crystal & space group & functional & transport spin polarization (negative if minority spins dominate) [%] \\
\hline
LaBr & P63/mmc & r²SCAN+rVV10 & 0.0 \\